DFT results

- hexagonal La2PtZnGe2 (P-6m2, No. 187): PET-OMAD-S (machine-learned potential) G_Hill 40.60 GPa, Young's modulus (Voigt–Reuss–Hill average) 104.3 GPa, stiffness matrix element C11 167.9 GPa, stiffness matrix element C12 73.79 GPa, stiffness matrix element C13 50.55 GPa, stiffness matrix element C33 88.84 GPa
- monoclinic InGa2Al3Sb6 (Cm, No. 8): PET-MAD-S 1.6 (machine-learned potential) G_Hill 25.56 GPa, Young's modulus (Voigt–Reuss–Hill average) 65.19 GPa
- trigonal In3PAs2 (P3m1, No. 156): DFT (PBE) (remark: doubtful) G_Hill 24.59 GPa, Young's modulus (Voigt–Reuss–Hill average) 63.72 GPa, stiffness matrix element C11 88.22 GPa, stiffness matrix element C12 39.11 GPa, stiffness matrix element C13 28.16 GPa, stiffness matrix element C33 100.4 GPa
- Ga3AlN2P2 (Cmm2): DFT (PBEsol) (remark: doubtful) G_Hill 63.41 GPa, Young's modulus (Voigt–Reuss–Hill average) 161.6 GPa, isotropic Poisson ratio (VRH) 0.275, theoretical Vickers hardness (Hv, empirical model) 9.575 GPa, longitudinal wave velocity of the polycrystalline aggregate 6.773 km/s, transverse sound velocity vt of the polycrystalline aggregate 3.776 km/s
- MnPtCu (P3m1): PET-OMat-S (machine-learned potential) (remark: not the ground state) G_Hill 51.23 GPa, Young's modulus (Voigt–Reuss–Hill average) 136.1 GPa, stiffness matrix element C11 205.9 GPa, stiffness matrix element C12 71.27 GPa, stiffness matrix element C13 101.7 GPa, stiffness matrix element C33 235.9 GPa
- trigonal Zn2Hg4S3Te3 (P3m1, No. 156): Stillinger-Weber (force field) G_Hill 17.91 GPa, Young's modulus (Voigt–Reuss–Hill average) 49.25 GPa, stiffness matrix element C11 89.80 GPa, stiffness matrix element C12 53.70 GPa, stiffness matrix element C13 51.90 GPa, stiffness matrix element C33 96.69 GPa
- CsRbCl2 (R-3m): PET-MAD-S 1.6 (machine-learned potential) G_Hill 8.00 GPa, Young's modulus (Voigt–Reuss–Hill average) 20.44 GPa, stiffness matrix element C11 25.15 GPa, stiffness matrix element C12 8.12 GPa, stiffness matrix element C13 12.23 GPa, stiffness matrix element C33 22.28 GPa
- trigonal Zr4BNS2 (P-3m1, No. 164): PET-OMat-S (machine-learned potential) G_Hill 97.39 GPa, Young's modulus (Voigt–Reuss–Hill average) 240.8 GPa, stiffness matrix element C11 256.2 GPa, stiffness matrix element C12 90.50 GPa, stiffness matrix element C13 97.75 GPa, stiffness matrix element C33 287.9 GPa
- rhombohedral Na2ZrMoO6 (R3, No. 146): PET-OMAD-S (machine-learned potential) G_Hill 55.69 GPa, Young's modulus (Voigt–Reuss–Hill average) 143.5 GPa, stiffness matrix element C11 202.8 GPa, stiffness matrix element C12 73.25 GPa, stiffness matrix element C13 70.31 GPa, stiffness matrix element C33 182.8 GPa
- hexagonal ordered Mo0.5W0.5S2 (P-6m2, No. 187): rVV10 G_Hill 37.36 GPa, Young's modulus (Voigt–Reuss–Hill average) 92.47 GPa, stiffness matrix element C11 216.4 GPa, stiffness matrix element C12 54.11 GPa, stiffness matrix element C13 12.93 GPa
- rhombohedral ordered Mg0.5Zn0.5Te (R3m, No. 160): DFT (PBE) G_Hill 14.37 GPa, Young's modulus (Voigt–Reuss–Hill average) 38.09 GPa, stiffness matrix element C11 61.13 GPa, stiffness matrix element C12 27.32 GPa, stiffness matrix element C13 22.06 GPa
- tetragonal Co2Ni3Si10 (I4/mmm, No. 139): MACE-MPA-0 (machine-learned potential) G_Hill 63.27 GPa, Young's modulus (Voigt–Reuss–Hill average) 170.5 GPa, stiffness matrix element C11 282.8 GPa, stiffness matrix element C12 116.9 GPa, stiffness matrix element C13 159.1 GPa, stiffness matrix element C33 237.9 GPa